According to r²SCAN+rVV10, RbLa₄InTe₄ (021) in C2/m has an E_surf of 0.75 J m-2.
According to r2SCAN, Ag₃CdAl₂ (101̄0) in P3m1 has an E_surf of 0.79 J m-2.
According to r²SCAN+D4, the (10-13) surface of Nb2S in P63/mmc has an E_surf of 1.71 J m-2.
According to r2SCAN, the (11-21) surface of BaAg2Al3 in P6/mmm has an E_surf of 0.88 J m-2.
According to r2SCAN, MgPtGa₂ (001) in Cmcm has an E_surf of 1.14 J m-2.
According to r²SCAN+rVV10, the (111̄) surface plane of molybdenum trisulfide (MoS₃) in P2₁/m (remark: perhaps lowered by a distortion) has an E_surf of 0.12 J m-2.
According to r²SCAN+rVV10, AgAu₂TaSe₄ (101) in P4̄2m (remark: perhaps lowered by a distortion) has an E_surf of 0.45 J m-2.
According to r2SCAN, Cu₂BeSiTe₄ (101) in I4̄ has an E_surf of 0.43 J m-2.
At the r2SCAN level, the (10-1) surface of La5Al3Ti3O18 in P-1 shows an E_surf of 1.35 J m-2.
According to r2SCAN, the (001) surface of VNi12CuZn2 in P4/mmm has an E_surf of 2.42 J m-2.
According to r2SCAN, MnAl₇Nb₇WO₃₂ (010) in Pm has an E_surf of 1.06 J m-2.
At the r2SCAN level, Ni₅B₃ (112) in I4/mcm (spin polarization neglected) shows an E_surf of 2.32 J m-2.
According to r²SCAN+rVV10, the (100) surface of TeSe5 in C2 has an E_surf of 0.19 J m-2.
According to r2SCAN, the (100) surface of KAs in P212121 has an E_surf of 0.26 J m-2.
At the r²SCAN+D4 level, the (112) surface of Sc2TaS6 in P-31m shows an E_surf of 0.18 J m-2.
According to r²SCAN+rVV10, Cu₂CdSiS₄ (001) in P2₁/m has an E_surf of 0.28 J m-2.
According to r²SCAN+rVV10, Sc₄GeS₂ (130) in Cmcm has an E_surf of 1.09 J m-2.
According to r²SCAN+rVV10, CaY₃ZnInSe₈ (010) in Pmc2₁ has an E_surf of 0.74 J m-2.
At the r2SCAN level, the (0001) surface of Ti2CS2 in P-3m1 shows an E_surf of 0.04 J m-2.
According to r2SCAN, Sn₁₂Ge₄Si (311) in Fd3̄m has an E_surf of 0.65 J m-2.
At the r2SCAN level, HfZrC (0001) in R3m shows an E_surf of 1.73 J m-2.
According to r2SCAN, Zr₃Ni₆Si₂ (100) in Im3̄m has an E_surf of 2.29 J m-2.
At the r2SCAN level, the (110) surface plane of scandium diboride (ScB₂) in I4₁/amd shows an E_surf of 2.32 J m-2.
At the r²SCAN+rVV10 level, the (110) surface plane of sodium bromide (NaBr) in F4̄3m shows an E_surf of 0.23 J m-2. In experiments on NaBr (Fm-3m), the surface energy is 0.178 J/m² ((001) face, extrapolated to 0 K, cleavage or contact angle).
According to r²SCAN+U, Ni₁₁Fe₂O₁₄ (21̄2) in P1̄ has an E_surf of 1.10 J m-2.
At the r2SCAN level, the (101) surface of YPd2Si in Pnma shows an E_surf of 1.43 J m-2.
According to r2SCAN, LaY₂B₆ (112̄3) in R3̄m has an E_surf of 1.38 J m-2.
According to r2SCAN, SrCa₃Lu₈O₁₆ (001) in Pmn2₁ has an E_surf of 1.28 J m-2.
At the r2SCAN level, chalcopyrite BeGeAs₂ (112) (remark: may be polar) shows an E_surf of 1.06 J m-2.
At the r2SCAN level, LiIrPd₃CdZn₂ (001) in Cmme shows an E_surf of 1.28 J m-2.
At the r²SCAN+rVV10 level, K₂PdAs₂ (310) in Cmcm shows an E_surf of 0.33 J m-2.
According to r2SCAN, LiSn₄Se₈ (112̄) in C2/m has an E_surf of 0.20 J m-2.